DFT results

NbVN2 [P3m1], (11-20) surface, 9.2 Å film by PBE → vacuum work function 3.6 eV
BiSbSe2Te, I_{Se} defect (next to 1 Bi and 2 Sb) in a sheet, 1 in every 8 substituted by PBE+D3(BJ) → vacuum work function 4.6 eV
tetragonal ZrAl3, (100) surface, t_film = 4.0 Å by PBEsol → vacuum work function 4.0 eV [observed: ZrAl3 (phase not stated): work function = 3.31 eV (1400 K, approximate)]
C54 TiSi2 [Fddd], (001) surface, 10.6 Å film by r2SCAN+D3(BJ) → vacuum work function 3.7 eV [observed: TiSi2 (Fddd): work function = 3.95 eV]
SrAuSi3 [I4mm], (100) surface, 8.8 Å film by BLYP → vacuum work function 3.4 eV
CoFe [Pm-3m], (110) surface, t_film = 15.6 Å by LDA → vacuum work function 5.2 eV
full-Heusler TiRu2Al, (110) surface, t_film = 4.3 Å by PBE → vacuum work function 4.4 eV
fluorite-type LuH2, (110) surface, t_film = 8.8 Å by PBEsol → vacuum work function 2.0 eV
GeNiSi [F-43m], (110) surface, t_film = 7.8 Å by PBE → vacuum work function 4.5 eV
Ru2GeSi [P2_1], (001) surface, t_film = 4.8 Å by LDA → vacuum work function 4.9 eV
Ag2NiSn [P4/nmm], (100) surface, t_film = 8.4 Å by r2SCAN → vacuum work function 4.4 eV
BiVC2 [P3m1], two-dimensional (2D) nanosheet, 2 layers thick by vdW-DF-cx (remark: doubtful) → vacuum work function 4.5 eV
LuS [P6_3/mmc], (10-10) surface, t_film = 18.8 Å by BLYP → vacuum work function 3.4 eV
RuFeCoSi [F-43m], (110) surface, t_film = 6.0 Å by LDA → vacuum work function 5.1 eV
Ag3CuSn2 [Immm], (010) surface, 4.2 Å film by r2SCAN → vacuum work function 4.1 eV
LaPd2Ge2 [I4/mmm], (100) surface, t_film = 4.3 Å by PBE → vacuum work function 3.7 eV